Simulation summary

compound  space group  functional  magnetic moment [Bohr magnetons per atom]
trigonal InBi2K2RbS6  P-3m1  r²SCAN+rVV10  0.00